First-principles data

According to PBE, a (110) film of InAs (about 11 Å thick) has an E_vac − E_CBM of 3.97 eV.
According to vdW-DF-cx, orthorhombic BaGeO3 (space group P2_12_12_1, No. 19) (remark: doubtful: it includes the strain energy of another functional's geometry) has an E_f of -2.45 eV atom⁻¹.
Experiment gives HfN (Fm-3m) a bulk modulus of 306 GPa (rock salt). According to LDA, B1 HfN has a compression modulus of 310 GPa.
At the r2SCAN level, a gallium-on-tin substitution (Ga_Sn) (site 3 of 3) in trigonal Ni2Au2In3Sn3 intermetallic (space group P3m1, No. 156) (16.7% Ga doping) shows a DOS within ~0.4 eV of EF of 0.335 states/eV per atom.
According to PBE, trigonal InBP2(11-20) surface (space group P3m1, No. 156) (3.7 Å thick film) has an E_vac − E_VBM of 5.26 eV.
According to PBEsol, cubic nickel oxide NiO (space group Fm-3m, No. 225) (remark: doubtful) has a magnetic moment of 0.54 Bohr magnetons per atom.
According to SCAN, In3PAs2 (space group Pmm2) has a calculated E_LUMO − E_HOMO of 0.176 eV.
According to PBEsol, tetragonal Bi2O2Se(101) surface (space group I4/mmm, No. 139) (11.1 Å thick film) has a mean distance to the closest neighbouring atom of 2.354 Å, a vertical distance between the film's topmost and bottommost nuclei of 9.613 Å and a min. internuclear distance of 2.158 Å.
According to LAK, Si3Ge3N8 (space group Pm) has a calculated band gap Eg of 4.24 eV.
According to PBE, monoclinic Ga8P6AsSb (space group Cm, No. 8) has a volume per atom of 22.2 Å³/atom.
According to SevenNet-0 (machine-learned potential), orthorhombic Au2AgCuLi4O4 (space group Fmm2, No. 42) has a volume per atom of 13.1 Å³/atom.
At the PET-OMat-S (machine-learned potential) level, PdNiSi2 (space group Pmmn) shows a softest optical mode frequency at q = 0 (negative if unstable) of 88.24 1/cm.
At the PBE level, orthorhombic BiAgSCl2(100) surface (space group Cmcm, No. 63) (8.0 Å thick film) shows an E_vac − E_VBM of 6.05 eV.
At the PBE level, the (010) surface of Y2Al2GeSi (space group Amm2) (6.0 Å film) shows a WF of 3.16 eV.
At the PBE level, the (10-10) surface of L11 PtCu (space group R-3m) (4.7 Å film) shows a surface energy σ of 1.74 J/m^2.
At the r2SCAN level, orthorhombic ordered Sn0.25Si0.75O2 (space group Immm, No. 71) shows a calculated largest energy gap near the Fermi level of 4.525 eV and a calculated E_LUMO − E_HOMO of 4.525 eV.